Calculated properties

1. SrGe₂Br₃Cl₃ (space group Cm): DFT-HSE06 (remark: doubtful: it includes the strain energy of another functional's geometry) ΔH_mix relative to SrGe₂Br₆ (C2/m) and SrGe₂Cl₆ (C2/m) 3.473 meV/atom